DFT results

We ran DD-RSH-CAM on a neutral S vacancy defect in Cs2Cu2SSe (space group Amm2, orthorhombic) (36-atom cell) and found that its theoretical widest band gap in the vicinity of the Fermi level is 2.762 eV and its theoretical energy gap between occupied and unoccupied states is 2.762 eV.